HSE06 run on ceria (CeO2) (space group Fm-3m), interstitial B (remark: a lower state may be missing; this method missed its lab check on levels) finished: zero phonon line (hole capture at charge +2) = 2.65 eV, relaxation energy (hole capture at charge +2) = 0.76 eV, mean phonon energy (hole capture at charge +2) = 70 meV, classical barrier to nonradiative capture (hole capture at charge +2) = 1.17 eV, emission peak if radiative (hole capture at charge +2) = 1.89 eV, emission width at 300 K (hole capture at charge +2) = 0.58 eV
r²SCAN with half a core hole run on amorphous phase of InGaZnO4 (270 K/ps quench), O atom (neighbours Ga at 1.86 Å (which has 4 O), In at 2.25 Å (6 O), In at 2.32 Å (6 O)), defect-free, quenched sample 5, rearranged to a lower form, 1 eV broadening, energy scale calibrated to ZnO's measured peak (remark: not checked against measurements; a learned potential made the glass) finished: peak cross-section of the O K-edge absorption (1st of 3 peaks) = 1.27 Mb, peak cross-section of the O K-edge absorption (2nd of 3 peaks) = 0.93 Mb, peak cross-section of the O K-edge absorption (3rd of 3 peaks) = 0.84 Mb
PBEsol on HSE06 geometries run on 4H-SiC, Hg substitutional on Si (Hg_Si), 4H polytype, charge +1, spin 3/2, on the hexagonal site of Si, about C3v symmetry, nucleus: Si with 4 C at 1.86 to 1.88 Å, 1.86 Å from the atom with the most spin, mean of 3 alike, the higher in isotropic coupling's size of 2 such finished: net spin on the atom (in its Voronoi cell) = 0.013 electrons
PBEsol run on otherwise H-covered Si(001)-2×1, band of the antisymmetric Si-H stretch of SiH3 bonded to Si (2 modes per cell) at the reacting site after the step SiH3CH3(g) → SiH3* + CH3* (at the two atoms of one dimer (bare Si and bare Si)), 2.4 nm² cell (remark: not checked against measurements; the product may have lower forms; rough, from few k-points) finished: infrared intensity (per cell, summed over both in-plane directions) = 200 km/mol
transition-state theory on HSE06//r²SCAN+rVV10 with r²SCAN+rVV10's prefactor run on one magnesium atom adsorbed on a 1T-phase PtSe2 monolayer (remark: the same calculation in r2SCAN+rVV10 missed its lab check on barriers) finished: rate per path of hopping in the easiest direction (25 °C) = 1.5e+09 s⁻¹, rate per path of hopping in the easiest direction (100 °C) = 7.9e+09 s⁻¹, rate per path of hopping in the easiest direction (250 °C) = 5.4e+10 s⁻¹, rate per path of hopping in the easiest direction (400 °C) = 1.6e+11 s⁻¹
rev-vdW-DF2 with HSE06 band edges run on rhombohedral Bi2Se3 (space group No. 166), Be substitutional on Bi (Be_Bi), with the pure elements as reservoirs (remark: not checked against measurements) finished: formation energy with Fermi level in mid gap = 0.31 eV, most stable charge with Fermi level in mid gap = -1 e
r²SCAN-D4/SMD//B3LYP-D4 run on the aqueous cleavage of the Si-Si bond of Si(OH)3-Si(OH)3 (a cluster model of silicon) by HF, 3 further explicit waters, etchant at 1 mol/L, associative path (remark: this method missed its lab check) finished: Gibbs energy of the reactant complex relative to the separated reactants (25 °C) = 10.3 kJ/mol, Gibbs energy of the first transition state relative to the separated reactants (Si-F forms, 25 °C) = 44.2 kJ/mol, Gibbs energy of the first intermediate relative to the separated reactants (adduct, 25 °C) = 32.0 kJ/mol, Gibbs energy of the second transition state relative to the separated reactants (Si-Si breaks, 25 °C) = 79.8 kJ/mol, Gibbs energy of the second intermediate relative to the separated reactants (with the bond broken and a new group on the center, 25 °C) = 55.1 kJ/mol, Gibbs energy of the third transition state relative to the separated reactants (2 H transfers, 25 °C) = 45.8 kJ/mol
r²SCAN ΔSCF on r²SCAN+rVV10 geometries run on hydroxylated wurtzite ZnO(0001) with a bridging OH density of 5.6 × 10¹⁴ cm⁻², In atom (in C4H12InN2; bonded to 2 N, and to 2 O of the surface) of the adsorbed product of the step O-H* + In(NMe2)3 → O-In(NMe2)2* + HNMe2, coverage 0.92 per nm² (remark: not checked against measurements; the slab has an unscreened polarization field; the product may have lower forms) finished: core-level In 3d5/2 binding-energy shift (relative to In bonded to 3 N in gaseous In(NMe2)3) = -3.13 eV, initial-state part of the In 3d5/2 shift (relative to In bonded to 3 N in gaseous In(NMe2)3) = -2.21 eV, final-state (screening) part of the In 3d5/2 shift (relative to In bonded to 3 N in gaseous In(NMe2)3) = -0.92 eV
r²SCAN molecular dynamics run on hydroxylated m-HfO2(-111) (2.3 terminal + 2.3 bridging OH nm⁻²) after 3.1 nm⁻² OH → Cl exchanges, one impact of a neutral 50 eV Ar atom, incident along the normal, aimed at a point 0.1 Å from the highest Hf atom, on a line that passes 1.87 Å from O at the top and 0.10 Å from Hf 1.0 Å below the top, slab at 0 K, at the moment of the greatest force on the projectile (remark: the pseudopotentials make the closest collision's repulsion too high; one trajectory, not a mean) finished: force on the projectile = 145.0 eV/Å, distance from the projectile to the nearest Hf atom = 1.38 Å, depth of the projectile (below the host's highest atom, negative above it) = -0.34 Å
HSE06 ΔSCF on r²SCAN geometries run on C (space group Fd-3m), N on C's site next to Sn on C's site, charge +1, atom: C with 1 N at 1.51 Å and 3 C at 1.51 to 1.57 Å, 1.5 Å from the defect (remark: such values missed their lab check; one k-point can split like atoms by about 0.3 eV) finished: core-level C 1s binding-energy shift (relative to the perfect crystal) = 2.30 eV
RPBE//r²SCAN+rVV10 run on CuBr(110) slab, reaction Cu(TMEDA)* + Br* → Cu vacancy + CuBr(TMEDA)(g) (TMEDA = tetramethylethylenediamine) at a top Cu atom (originally bonded to 3 Br), 1.78 nm² cell (remark: not checked against measurements; the whole slab distorted, so it may not be the real surface) finished: desorption energy of the etch product = -0.02 eV
r2SCAN run on amorphous In-Ga-Zn oxide (In:Ga:Zn = 1:3:6), O atom (bonded to 1 In, 1 Ga and 2 Zn; 2.89 Å from the defect) at interstitial H (charge -1; as a hydroxyl; nearest metals Zn at 2.6 Å, Zn at 2.6 Å, Zn at 2.6 Å, Ga at 2.6 Å and Zn at 2.8 Å) (remark: not checked against measurements; a learned potential made the glass; it may ionize in a larger cell; metals trap two of the electrons, and in HSE06 such forms are almost never as stable as charge +1; includes a lasting rearrangement of the glass; without the cell's charged background, about 0.2 eV higher per unit of positive charge; with the core hole its sign may differ) finished: initial-state O 1s binding-energy shift (relative to its element's mean in the defect-free film) = -0.19 eV, initial-state O 1s binding-energy shift (relative to the same atom without the defect) = 0.39 eV
r2SCAN run on Si-substituted BAs (F-43m, B-site dopant fraction 3.12%, dopant concentration 1.1×10²¹ cm⁻³), periodic array of neutral dopants, at the undoped r2SCAN lattice, no spin-orbit coupling (remark: the same calculation in HSE06 missed its lab check) finished: optical effective mass (undoped host with as many electrons in rigid bands) = 0.373 m_e, unscreened plasma energy (undoped host with as many electrons in rigid bands) = 2.06 eV
rev-vdW-DF2 run on H2O(a) + I(a) → HI(a) + OH(a) on NiAl(100) (Al-terminated) (remark: not checked against measurements) finished: reaction energy (each species adsorbed separately) = 0.89 eV
r2SCAN run on a-In–Ga–Zn–O with cation ratio In:Ga:Zn = 4:1:1, O atom (bonded to 3 In; 3.23 Å from the defect) at an O vacancy (charge 0; the missing O was bonded to 4 In; nearest metals In at 1.8 Å, In at 2.0 Å, In at 2.4 Å, In at 2.7 Å and In at 3.6 Å) (remark: not checked against measurements; a learned potential made the glass; it may ionize in a larger cell; with the core hole its sign may differ) finished: initial-state O 1s binding-energy shift (relative to its element's mean in the defect-free film) = 0.06 eV, initial-state O 1s binding-energy shift (relative to the same atom without the defect) = -0.01 eV
RPBE//rev-vdW-DF2 run on the reaction SiH* → H* + Si* on Ir(100) finished: activation barrier from the adsorbed reactant = 0.85 eV